{"formula": "InGaZnO4 (amorphous, low density, 5.24 g/cm³)", "case": "O atom (bonded to 1 In, 1 Ga and 2 Zn; 2.50 Å from the defect) at an O vacancy (charge +2; the missing O was bonded to 2 Ga and 1 Zn; nearest metals Ga at 1.8 Å, Ga at 2.0 Å, Zn at 2.3 Å, Zn at 3.0 Å and Zn at 3.7 Å)", "xc": "LAK on r2SCAN geometries", "remark": "such values missed their lab check; a learned potential made the glass; includes a lasting rearrangement of the glass", "¹⁷O C_Q [MHz]": 2.53}